DFT results

DFT-r2SCAN predicts that lead(II) oxide (space group P4/nmm, #129) has an atomization energy per atom of 4.08 eV/atom. Measurements on it find a cohesive energy of 3.4214 eV per atom (red, 0 K).